DFT results

crystal; case; method; remark; relative energy E_rel vs. the R3m (form 1) polymorph [meV atom⁻¹]
wurtzite ZnS; started as wurtzite; r2SCAN; doubtful: it includes the strain energy of another functional's geometry; 1.65